Calculated properties

gas-phase reaction Hf(CH3O)3Cp + SiH3OH → Hf(OSiH3)(CH3O)3 + CpH, second reactant: a molecular model of a lone silanol, in its smallest model; surface modeled: silica
functional: PW6B95-D3(BJ)//ωB97X-D3(BJ)
remark: not checked against measurements
ΔrH(298 K): -12.1 kJ mol⁻¹

wolfram (W) in Im-3m, No. 229, substitutional silver impurity (Ag_W)
functional: PBEsol on r2SCAN geometries
remark: not checked against measurements
E_sol(Ag) vs. bulk Ag: 2.33 eV

gallium monophosphide (GaP), arsenic-on-phosphorus substitution (As_P), neutral, 1e20 defects/cm³
functional: PBEsol (partly with r2SCAN force constants) + T-matrix and Boltzmann transport
remark: the same calculation in r2SCAN missed its lab check
lattice thermal conductivity at 300 K with defect scattering from the mass difference only: 66.3 W m-1 K-1
lattice thermal conductivity at 300 K with defect scattering from force-constant changes only: 93.0 W m-1 K-1

atomic Cl adsorbed on bare NiAl(110), coverage 1.08 per nm²
functional: r2SCAN+rVV10
shortest interfacial Cl-Ni bond, adsorbate Cl to substrate Ni: 2.46 angstrom
shortest interfacial Cl-Al bond, adsorbate Cl to substrate Al: 2.31 angstrom